Crystal; Symmetry; System; Functional; Remark; Result
N_O defect near the interface of SiO2 with the polar faces of Al0.25Ga0.75N; -; 5.5 Å inside the a-SiO2 layer, measured from interface 2 with the N-face (000-1) of Al0.25Ga0.75N, site bonded to 2 Si atoms; HSE06; "one site in one model; this method missed its lab check"; Fermi contact coupling of 14N at the atom carrying the most spin, charge state 0 24.2 MHz
Si-terminated bare CoSi2(111) surface (outermost trilayer Si-Co-Si); -; "N atom (bonded to 2 C and Hf, and to Si of the surface; one of 3 alike) of intact adsorbed HfCp(NMe2)3, at a coverage of 0.91/nm²"; r2SCAN ΔSCF on r2SCAN+rVV10 geometries; "not checked against measurements; partly dissociated, with a bond stretched by over 18%"; "core-level N 1s binding-energy shift (relative to N bonded to 2 C and Hf in gaseous HfCp(NMe2)3, a mean over 3 such atoms, after adding the adsorbate-free surface's work function) 1.35 eV; initial-state part of the N 1s shift (relative to N bonded to 2 C and Hf in gaseous HfCp(NMe2)3, a mean over 3 such atoms, after adding the adsorbate-free surface's work function) 3.32 eV; final-state (screening) part of the N 1s shift (relative to N bonded to 2 C and Hf in gaseous HfCp(NMe2)3, a mean over 3 such atoms, after adding the adsorbate-free surface's work function) -1.97 eV"
clean Al(111); -; band of the antisymmetric deformation of CH3 bonded to N (4 modes per cell) at the reacting site before the step SiMe3* → SiMe2* + Me* (earlier: SiMe3(NMe2) dissociates at its bond to NMe2), supercell cross-section 1.1 nm²; rev-vdW-DF2; such values missed their lab check in r2SCAN+rVV10; intensity-weighted mean harmonic frequency 1435 cm⁻¹
aqueous cleavage of the Zn-O bond of Zn(OH)(H2O)2-OIn(OH)2(H2O) (a cluster model of an oxide of In, Ga, Zn or Sn, such as IGZO or ITO) by acid hydrolysis with H3O⁺; -; extra explicit H2O: 3, etchant: 1 mol/L, reaction type: hydrolysis; ωB97M-V/SMD//B3LYP-D4; "this method missed its lab check; the metal has fewer neighbors than in many solids, so may react far more easily than its film; the metal may hold too few waters; ωB97M-V's barriers on metals are below measured ones; forms with a further bridge, which can be much lower, were left out"; "overall free-energy barrier ΔG‡ (25 °C, largest climb from the reactants or any earlier minimum) 27.9 kJ mol⁻¹; log10 of the reaction rate per bond in 1/s from the Eyring equation at 25 °C with 1 M etchant 7.9"
otherwise Cl-passivated Ge(001)-2×1 surface; -; reaction Ge2H6(g) → Ge2H5* + H* (dissociative adsorption) at the two atoms of one dimer (bare Ge and bare Ge), periodic surface cell, 2.56 nm²; HSE06-D3(BJ)//r2SCAN+rVV10; r2SCAN+rVV10 missed its lab check on barriers; "activation barrier relative to the adsorbed state 0.57 eV; ETS − E(separated reactants) -0.43 eV; reverse activation barrier Ea(rev) 1.66 eV"
fluorinated α-Al2O3(0001), θ(F) = 15.3 nm⁻²; -; ligand transfer F* + SiBr4 → Br* + SiFBr3, which hands Br to a top Al atom (originally bonded to 3 O and 3 F), 1.37 nm^2 surface supercell; ωB97M-V//r2SCAN+rVV10; "r2SCAN+rVV10 missed its lab check on barriers; a higher saddle may lie on the way; a surface atom is also pulled from its site"; "activation barrier relative to the adsorbed state 3.16 eV; ETS − E_separated reactants 2.77 eV; reverse barrier from the adsorbed products 1.01 eV; overall activation barrier including product desorption (maximum energy increase from any state to a subsequent one) 3.16 eV"
α-cristobalite SiO2(101) surface with 4.9 single silanol groups per nm²; -; band of the Si-O stretch of OH bonded to Hf and Si (one mode per cell) at the reacting site after the step Hf-O-H* + ZnEt2 → Hf-O-ZnEt* + C2H6 (earlier: HfCl4 binds at O-H and loses Cl as HCl, then H2O replaces the grafted group's Cl with OH, releasing HCl (three times)), supercell cross-section 1.6 nm²; rev-vdW-DF2; the product may have lower forms; average interatomic distance in the bonds that stretch 1.680 Å
chlorine incorporated in place of oxygen in an amorphous In-Ga-O network (In-to-Ga ratio of 1 to 2); -; site: O, original bonds: O–Ga 1.86 Å, O–Ga 1.87 Å, O–Ga 2.06 Å; DD-PBE0; "a learned potential made the glass; not checked against measurements; one site in one model; includes a lasting rearrangement of the glass"; Fermi level, counted upwards from the conduction band minimum, at which the ion takes two electrons and parts into a neutral O vacancy and a distant ion (charge +1) 0.44 eV
β-silicon nitride; -; boron–titanium defect pair (BSi–TiSi), charge 0, spin 1/2, about Cs symmetry, nucleus: N with 1 B at 1.63 Å, 1 Si at 1.78 Å and 1 Ti at 1.96 Å, with the most spin; r2SCAN on HSE06 geometries; -; "CQ(¹⁴N) 3.67 MHz; net unpaired spin inside the atomic Voronoi polyhedron 0.654 electrons"
the reaction Ti(CH3)2Cp2* → Ti(CH2)(CH3)Cp2* + H* on Si-terminated C54-TiSi2(111) precovered with 5.5 I per nm²; -; 1.82 nm² cell; RPBE//rev-vdW-DF2; the layer rearranges into a higher form than its reference, and a lower one may exist; "transition-state energy referenced to the vapor-phase reactant 2.77 eV; difference in gas-referenced transition-state energy between the covered and clean surfaces (covered − clean) 1.58 eV"
gallium arsenide; -; beryllium–selenium defect pair (BeGa–SeAs), energetically preferred configuration in each charge state; r2SCAN; -; "lowest principal value of the force dipole tensor at defect charge q = 0 (positive when it dilates the crystal) -4.6 eV; second-largest principal component of the elastic dipole tensor for charge state 0 (positive if the defect expands the lattice) -4.6 eV; largest eigenvalue of the defect force-dipole tensor at charge 0 (positive when the defect expands the lattice) -4.3 eV"
gas-phase ion-pair formation e⁻ + AlCl3(NMe3) → AlCl3⁻ + NMe3⁺ + e⁻; -; -; CCSD(T)//ωB97X-D3(BJ); not checked against measurements; thermochemical threshold at 0 K 8.41 eV
In-Ga-Zn oxide (amorphous, 1:3:6 metal atomic ratio); -; "Zn atom (bonded to 3 O; 3.98 Å from the defect) at an O vacancy holding two H (charge 0; as two H on metals; the missing O was bonded to 1 Ga and 3 Zn; nearest metals Ga at 1.6 Å, Zn at 2.1 Å, Zn at 2.2 Å, Zn at 2.7 Å and Zn at 3.4 Å)"; HSE06 on r2SCAN geometries; "such values missed their lab check; a learned potential made the glass"; zinc-67 quadrupolar coupling C_Q 60.5 MHz
(10-10) face of GaN whose topmost Ga atoms each carry one NH2 and whose topmost N atoms each carry one H; -; band of the antisymmetric N-H stretch of weakly hydrogen-bonded NH2 bonded to Ga and Hf (one mode per cell) at the reacting site after the step N-H* + HfCl4 → N-HfCl3* + HCl, supercell cross-section 1.0 nm²; PBEsol; the product may have lower forms; harm. freq. 3395 cm⁻¹
bare Cu(110); -; ordered monolayer of the carboxylic acid C13H26O2 (R-COOH → RCOO* + ½ H2, R = dodecyl); r2SCAN+rVV10 on rev-vdW-DF2 geometries; "not checked against measurements; a thicker slab binds a little more weakly; a small difference, which magnifies errors"; "ΔE per added molecule (3.72 → 4.46 molecules/nm², ΔE < 0 favorable) -2.6 eV; ΔE per added molecule (4.46 → 5.58 molecules/nm², ΔE < 0 favorable) -2.2 eV"
amorphous InGaZnO4 (cooled at 270 K/ps); -; "O atom (bonded to 1 In, 2 Ga and 1 Zn; 2.61 Å from the defect) at an O vacancy with one H 2.3 Å away (charge -1; as H on metal; the missing O was bonded to 2 In and 2 Zn; the metals nearest to the vacant site are Zn at 1.6 Å, In at 1.8 Å, Zn at 1.9 Å, In at 2.3 Å and Ga at 3.4 Å)"; HSE06 on r2SCAN geometries; "such values missed their lab check; a learned potential made the glass; it may ionize in a larger cell; metals trap two of the electrons, and in HSE06 such forms are almost never as stable as charge +1; the sign means little, as η is near 1"; C_Q(¹⁷O) -2.24 MHz
zircon-type hafnium silicate; -; aluminum–titanium defect pair (AlSi–TiHf), energetically preferred configuration in each charge state; DD-r2SCAN; not checked against measurements; "relaxation volume of the defect with charge +1, electron chemical potential at the VBM -1.0 Å3; relaxation volume at charge +1, Fermi level at the bottom of the conduction band 2.9 Å3"
molybdenum disilicide; P6222, #180; C40, tension ∥ [0001], all other σij = 0; r2SCAN; "treated as a metal, though r2SCAN gives it a small gap; past the first instability in r2SCAN"; "dilatation at 30% applied strain in tension 20.9 %; dilatation at 32.5% applied strain in tension 22.9 %"
gallium antimonide; F-43m, #216; recoil event initiated on the gallium sublattice, E_PKA = 14.3 eV, single run, coordination 4 Sb, 144-atom box, 0 K, recoil angle ≈3° to [111] and 3° to a PKA-to-neighbor bond vector, impact parameter b = 0.1 Å for Sb 2.6 Å ahead; r2SCAN molecular dynamics; the pseudopotentials are a few % off in the closest collision; "kinetic energy of the primary knock-on atom at 58.69 fs 2.13 eV; kinetic energy of the primary knock-on atom at 86.17 fs 1.76 eV; kinetic energy of the primary knock-on atom at 134.44 fs 1.19 eV; kinetic energy of the primary knock-on atom at 193.45 fs 0.61 eV; kinetic energy of the primary knock-on atom at 290.95 fs 0.34 eV; kinetic energy of the primary knock-on atom at 434.54 fs 1.86 eV"
In-Ga-Zn oxide (amorphous, 5:1:6 metal atomic ratio); -; "12 O atoms (those within 4 Å of the defect) at an O vacancy (charge +2; the missing O was bonded to 2 In and 2 Zn; nearest metals Zn at 2.1 Å, In at 2.2 Å, In at 2.6 Å, Zn at 2.8 Å and Zn at 3.1 Å)"; r2SCAN; "not checked against measurements; a learned potential made the glass; without the cell's charged background, about 0.2 eV higher per unit of positive charge"; average defect-induced change in the initial-state O 1s binding energy of the same atoms 0.35 eV
Re/Co(0001) (single adatom); -; -; RPBE; the program warned about an electronic state; hcp versus fcc hollow energy difference, hcp minus fcc -0.257 eV
protonolysis reaction MoCl5(g) + PH3(g) → Mo(PH2)Cl4(g) + HCl(g); -; -; transition-state theory with Eckart tunneling on ωB97M-V//ωB97X-D3(BJ); this method missed its lab check on rates; "log₁₀[k∞(100 °C)/(cm³ molec⁻¹ s⁻¹)] -22.2; log₁₀[k∞(200 °C)/(cm³ molec⁻¹ s⁻¹)] -20.5; log₁₀[k∞(300 °C)/(cm³ molec⁻¹ s⁻¹)] -19.3; log₁₀[k∞(400 °C)/(cm³ molec⁻¹ s⁻¹)] -18.4"
amorphous In-Ga-Zn oxide (In:Ga:Zn = 1:1:2); -; "O atom (bonded to 1 In, 1 Ga and 1 Zn; 2.78 Å from the defect) at an O vacancy with one H 2.1 Å away (charge -1; as H on metal; the missing O was bonded to 2 Ga and 1 Zn; the metals nearest to the vacant site are Ga at 1.4 Å, Ga at 1.4 Å, Zn at 2.1 Å, In at 3.1 Å and Zn at 3.1 Å)"; r2SCAN; "not checked against measurements; a learned potential made the glass; metals trap two of the electrons, and in HSE06 such forms are almost never as stable as charge +1; without the cell's charged background, about 0.2 eV higher per unit of positive charge; with the core hole its sign may differ"; "O 1s binding energy shift without final-state effects, relative to the O average in the defect-free film -0.15 eV; O 1s binding energy shift in the initial-state approximation, relative to the same atom without the defect 0.04 eV"
HCN* → CN* + H* on Ir(100); -; -; RPBE//rev-vdW-DF2; -; "activation energy (Ea) relative to the adsorbed reactant state 0.75 eV; transition-state energy referenced to the vapor-phase reactant -0.74 eV"